## amorphous SiO2 with 4.1 OH per nm², C atom (in C2H7OSi; bonded to 3 H and Si; one of 2 alike) of the adsorbed product of the step O-SiMe2(NMe2)* + H2O → O-SiMe2(OH)* + HNMe2 (earlier: SiMe2(NMe2)2 binds at O-H and loses NMe2 as HNMe2), coverage 0.69 per nm²
r2SCAN on r2SCAN+rVV10 geometries results
remark: one small patch, and a learned potential made the glass; the surface is metastable, as it has a lower form; the product may have lower forms
net Bader charge of the carbon atom in the ground state: -0.71 e
final-state Bader charge of C, including the core-hole charge: -1.39 e
extra electrons in the adsorbate's Bader volumes with the core hole relative to the ground state (overestimate of charge transfer): 0.07